Calculated properties

At the DFT (r2SCAN) level, the C-F pair (interstitial C and F on Cu's site) in Cu [Fm-3m] (108-site supercell, 3.44 Å apart, sharing no host neighbours, C beside 6 Cu) shows a displacement of F off the lattice site of 0.44 Å.